At the scalar-relativistic r2SCAN level, the Zn–W pair (neutral atoms, isolated) (energy: CM frame, scattering: classical, potential: repulsive part, state: lowest found) (remark: not checked against measurements) shows a momentum-transfer cross section (at 100 eV) of 4.38 Å², a momentum-transfer cross section (at 300 eV) of 2.80 Å², a momentum-transfer cross section (at 1000 eV) of 1.61 Å² and a momentum-transfer cross section (at 3000 eV) of 0.910 Å².
According to scalar-relativistic LDA, the Mn–Tl pair (neutral atoms, isolated) (energy: CM frame, scattering: classical, potential: repulsive part, state: lowest found) (remark: not checked against measurements) has a momentum-transfer cross section (at 100 eV) of 4.73 Å², a momentum-transfer cross section (at 300 eV) of 2.93 Å², a momentum-transfer cross section (at 1000 eV) of 1.63 Å² and a momentum-transfer cross section (at 3000 eV) of 0.896 Å².
According to scalar-relativistic r2SCAN, an isolated pair of neutral P and Pt atoms (lowest electronic state found, classical scattering by the repulsive part of the potential, by centre-of-mass energy) (remark: not checked against measurements) has a momentum-transfer cross section (at 100 eV) of 3.93 Å², a momentum-transfer cross section (at 300 eV) of 2.52 Å², a momentum-transfer cross section (at 1000 eV) of 1.35 Å² and a momentum-transfer cross section (at 3000 eV) of 0.689 Å².
According to scalar-relativistic r2SCAN, the S–K pair (neutral atoms, isolated) (energy: CM frame, scattering: classical, potential: repulsive part, state: lowest found) (remark: not checked against measurements) has a momentum-transfer cross section (at 100 eV) of 3.40 Å², a momentum-transfer cross section (at 300 eV) of 1.96 Å², a momentum-transfer cross section (at 1000 eV) of 0.849 Å² and a momentum-transfer cross section (at 3000 eV) of 0.367 Å².
According to scalar-relativistic PBE0, the F–Ca pair (neutral atoms, isolated) (energy: CM frame, scattering: classical, potential: repulsive part, state: lowest found) (remark: not checked against measurements) has a momentum-transfer cross section (at 100 eV) of 2.21 Å², a momentum-transfer cross section (at 300 eV) of 1.28 Å², a momentum-transfer cross section (at 1000 eV) of 0.606 Å² and a momentum-transfer cross section (at 3000 eV) of 0.243 Å².
According to scalar-relativistic ωB97M-V, the Sn–I pair (neutral atoms, isolated) (energy: CM frame, scattering: classical, potential: repulsive part, state: lowest found) (remark: not checked against measurements) has a momentum-transfer cross section (at 100 eV) of 5.83 Å², a momentum-transfer cross section (at 300 eV) of 3.73 Å², a momentum-transfer cross section (at 1000 eV) of 2.12 Å² and a momentum-transfer cross section (at 3000 eV) of 1.13 Å².
According to scalar-relativistic r2SCAN, the Ba–Pt pair (neutral atoms, isolated) (energy: CM frame, scattering: classical, potential: repulsive part, state: lowest found) (remark: not checked against measurements) has a momentum-transfer cross section (at 100 eV) of 5.60 Å², a momentum-transfer cross section (at 300 eV) of 3.82 Å², a momentum-transfer cross section (at 1000 eV) of 2.27 Å² and a momentum-transfer cross section (at 3000 eV) of 1.28 Å².
According to scalar-relativistic LDA, an isolated pair of neutral C and Nb atoms (lowest electronic state found, classical scattering by the repulsive part of the potential, by centre-of-mass energy) (remark: not checked against measurements) has a momentum-transfer cross section (at 100 eV) of 2.38 Å², a momentum-transfer cross section (at 300 eV) of 1.43 Å², a momentum-transfer cross section (at 1000 eV) of 0.670 Å² and a momentum-transfer cross section (at 3000 eV) of 0.292 Å².
At the scalar-relativistic MP2 level, the K–Ge pair (neutral atoms, isolated) (energy: CM frame, scattering: classical, potential: repulsive part, state: lowest found) (remark: not checked against measurements) shows a momentum-transfer cross section (at 100 eV) of 3.83 Å², a momentum-transfer cross section (at 300 eV) of 2.19 Å², a momentum-transfer cross section (at 1000 eV) of 1.08 Å² and a momentum-transfer cross section (at 3000 eV) of 0.531 Å².
According to scalar-relativistic MP2, an isolated pair of neutral Te and Re atoms (lowest electronic state found, classical scattering by the repulsive part of the potential, by centre-of-mass energy) (remark: not checked against measurements) has a momentum-transfer cross section (at 100 eV) of 5.70 Å².
According to scalar-relativistic LDA, the W–Au pair (neutral atoms, isolated) (energy: CM frame, scattering: classical, potential: repulsive part, state: lowest found) (remark: not checked against measurements) has a momentum-transfer cross section (at 100 eV) of 5.42 Å², a momentum-transfer cross section (at 300 eV) of 3.66 Å², a momentum-transfer cross section (at 1000 eV) of 2.21 Å² and a momentum-transfer cross section (at 3000 eV) of 1.31 Å².
At the scalar-relativistic CCSD(T) level, the O–Mn pair (neutral atoms, isolated) (energy: CM frame, scattering: classical, potential: repulsive part, state: lowest found) (remark: not checked against measurements) shows a momentum-transfer cross section (at 100 eV) of 1.96 Å², a momentum-transfer cross section (at 300 eV) of 1.16 Å², a momentum-transfer cross section (at 1000 eV) of 0.583 Å² and a momentum-transfer cross section (at 3000 eV) of 0.247 Å².
At the scalar-relativistic r2SCAN level, the Al–Sb pair (neutral atoms, isolated) (energy: CM frame, scattering: classical, potential: repulsive part, state: lowest found) (remark: not checked against measurements; the basis may hold a barely bound electron too tightly) shows a momentum-transfer cross section (at 3000 eV) of 0.565 Å².
According to scalar-relativistic r2SCAN, an isolated pair of neutral In and La atoms (lowest electronic state found, classical scattering by the repulsive part of the potential, by centre-of-mass energy) (remark: not checked against measurements) has a momentum-transfer cross section (at 100 eV) of 5.86 Å², a momentum-transfer cross section (at 300 eV) of 3.67 Å², a momentum-transfer cross section (at 1000 eV) of 2.08 Å² and a momentum-transfer cross section (at 3000 eV) of 1.12 Å².
According to scalar-relativistic ωB97M-V, the Be–Pt pair (neutral atoms, isolated) (energy: CM frame, scattering: classical, potential: repulsive part, state: lowest found) (remark: not checked against measurements) has a momentum-transfer cross section (at 100 eV) of 2.41 Å², a momentum-transfer cross section (at 300 eV) of 1.37 Å², a momentum-transfer cross section (at 1000 eV) of 0.645 Å² and a momentum-transfer cross section (at 3000 eV) of 0.286 Å².
At the scalar-relativistic LDA level, an isolated pair of neutral Na and Ru atoms (lowest electronic state found, classical scattering by the repulsive part of the potential, by centre-of-mass energy) (remark: not checked against measurements) shows a momentum-transfer cross section (at 100 eV) of 3.33 Å², a momentum-transfer cross section (at 300 eV) of 1.94 Å², a momentum-transfer cross section (at 1000 eV) of 0.966 Å² and a momentum-transfer cross section (at 3000 eV) of 0.457 Å².
At the scalar-relativistic LDA level, the Kr–Cs pair (neutral atoms, isolated) (energy: CM frame, scattering: classical, potential: repulsive part, state: lowest found) (remark: not checked against measurements) shows a momentum-transfer cross section (at 100 eV) of 6.00 Å², a momentum-transfer cross section (at 300 eV) of 3.53 Å², a momentum-transfer cross section (at 1000 eV) of 1.86 Å² and a momentum-transfer cross section (at 3000 eV) of 0.975 Å².
At the scalar-relativistic PBE0 level, an isolated pair of neutral Ne and Ni atoms (lowest electronic state found, classical scattering by the repulsive part of the potential, by centre-of-mass energy) (remark: not checked against measurements) shows a momentum-transfer cross section (at 100 eV) of 2.50 Å², a momentum-transfer cross section (at 300 eV) of 1.42 Å², a momentum-transfer cross section (at 1000 eV) of 0.678 Å² and a momentum-transfer cross section (at 3000 eV) of 0.315 Å².
According to scalar-relativistic r2SCAN, the S–Br pair (neutral atoms, isolated) (energy: CM frame, scattering: classical, potential: repulsive part, state: lowest found) (remark: not checked against measurements) has a momentum-transfer cross section (at 100 eV) of 3.81 Å², a momentum-transfer cross section (at 300 eV) of 2.22 Å², a momentum-transfer cross section (at 1000 eV) of 1.08 Å² and a momentum-transfer cross section (at 3000 eV) of 0.512 Å².
At the scalar-relativistic Hartree-Fock level, the H–Sc pair (neutral atoms, isolated) (energy: CM frame, scattering: classical, potential: repulsive part, state: lowest found) (remark: not checked against measurements) shows a momentum-transfer cross section (at 100 eV) of 0.817 Å², a momentum-transfer cross section (at 300 eV) of 0.356 Å², a momentum-transfer cross section (at 1000 eV) of 0.107 Å² and a momentum-transfer cross section (at 3000 eV) of 0.0282 Å².
According to scalar-relativistic CCSD(T), the As–Re pair (neutral atoms, isolated) (energy: CM frame, scattering: classical, potential: repulsive part, state: lowest found) (remark: not checked against measurements) has a momentum-transfer cross section (at 100 eV) of 4.76 Å², a momentum-transfer cross section (at 300 eV) of 3.04 Å² and a momentum-transfer cross section (at 1000 eV) of 1.71 Å².
At the scalar-relativistic PBE0 level, the Mg–Nb pair (neutral atoms, isolated) (energy: CM frame, scattering: classical, potential: repulsive part, state: lowest found) (remark: not checked against measurements) shows a momentum-transfer cross section (at 100 eV) of 3.70 Å², a momentum-transfer cross section (at 300 eV) of 2.06 Å², a momentum-transfer cross section (at 1000 eV) of 0.997 Å² and a momentum-transfer cross section (at 3000 eV) of 0.468 Å².
At the scalar-relativistic r2SCAN level, the Ar–Te pair (neutral atoms, isolated) (energy: CM frame, scattering: classical, potential: repulsive part, state: lowest found) (remark: not checked against measurements) shows a momentum-transfer cross section (at 100 eV) of 4.78 Å², a momentum-transfer cross section (at 300 eV) of 2.83 Å², a momentum-transfer cross section (at 1000 eV) of 1.42 Å² and a momentum-transfer cross section (at 3000 eV) of 0.688 Å².
According to scalar-relativistic LDA, the C–Si pair (neutral atoms, isolated) (energy: CM frame, scattering: classical, potential: repulsive part, state: lowest found) (remark: not checked against measurements) has a momentum-transfer cross section (at 100 eV) of 1.77 Å², a momentum-transfer cross section (at 300 eV) of 0.888 Å², a momentum-transfer cross section (at 1000 eV) of 0.372 Å² and a momentum-transfer cross section (at 3000 eV) of 0.135 Å².
At the scalar-relativistic PBE0 level, the Be–Ni pair (neutral atoms, isolated) (energy: CM frame, scattering: classical, potential: repulsive part, state: lowest found) (remark: not checked against measurements) shows a momentum-transfer cross section (at 100 eV) of 1.62 Å², a momentum-transfer cross section (at 300 eV) of 0.887 Å², a momentum-transfer cross section (at 1000 eV) of 0.375 Å² and a momentum-transfer cross section (at 3000 eV) of 0.150 Å².
According to scalar-relativistic CCSD(T), an isolated pair of neutral Ne and Cs atoms (lowest electronic state found, classical scattering by the repulsive part of the potential, by centre-of-mass energy) (remark: not checked against measurements) has a momentum-transfer cross section (at 100 eV) of 3.63 Å², a momentum-transfer cross section (at 300 eV) of 2.17 Å² and a momentum-transfer cross section (at 1000 eV) of 1.08 Å².
At the scalar-relativistic Hartree-Fock level, an isolated pair of neutral Rb and Te atoms (lowest electronic state found, classical scattering by the repulsive part of the potential, by centre-of-mass energy) (remark: not checked against measurements) shows a momentum-transfer cross section (at 100 eV) of 5.75 Å², a momentum-transfer cross section (at 300 eV) of 3.46 Å², a momentum-transfer cross section (at 1000 eV) of 1.87 Å² and a momentum-transfer cross section (at 3000 eV) of 0.975 Å².
According to scalar-relativistic MP2, an isolated pair of neutral Co and Pb atoms (lowest electronic state found, classical scattering by the repulsive part of the potential, by centre-of-mass energy) (remark: not checked against measurements; less sure, as one determinant describes the pair poorly; far from CCSD(T), as second order isn't enough) has a momentum-transfer cross section (at 100 eV) of 4.74 Å² and a momentum-transfer cross section (at 300 eV) of 3.03 Å².
At the scalar-relativistic PBE0 level, the O–Cd pair (neutral atoms, isolated) (energy: CM frame, scattering: classical, potential: repulsive part, state: lowest found) (remark: not checked against measurements) shows a momentum-transfer cross section (at 100 eV) of 2.86 Å², a momentum-transfer cross section (at 300 eV) of 1.69 Å², a momentum-transfer cross section (at 1000 eV) of 0.856 Å² and a momentum-transfer cross section (at 3000 eV) of 0.391 Å².
According to scalar-relativistic ωB97M-V, the B–Ta pair (neutral atoms, isolated) (energy: CM frame, scattering: classical, potential: repulsive part, state: lowest found) (remark: not checked against measurements) has a momentum-transfer cross section (at 100 eV) of 2.49 Å², a momentum-transfer cross section (at 300 eV) of 1.46 Å², a momentum-transfer cross section (at 1000 eV) of 0.704 Å² and a momentum-transfer cross section (at 3000 eV) of 0.321 Å².
According to scalar-relativistic MP2, the Ca–Kr pair (neutral atoms, isolated) (energy: CM frame, scattering: classical, potential: repulsive part, state: lowest found) (remark: not checked against measurements; less sure, as one determinant describes the pair poorly) has a momentum-transfer cross section (at 100 eV) of 4.51 Å², a momentum-transfer cross section (at 300 eV) of 2.55 Å² and a momentum-transfer cross section (at 1000 eV) of 1.22 Å².
At the scalar-relativistic MP2 level, the Kr–Ir pair (neutral atoms, isolated) (energy: CM frame, scattering: classical, potential: repulsive part, state: lowest found) (remark: not checked against measurements; less sure, as one determinant describes the pair poorly) shows a momentum-transfer cross section (at 100 eV) of 4.94 Å², a momentum-transfer cross section (at 300 eV) of 3.25 Å², a momentum-transfer cross section (at 1000 eV) of 1.86 Å² and a momentum-transfer cross section (at 3000 eV) of 1.02 Å².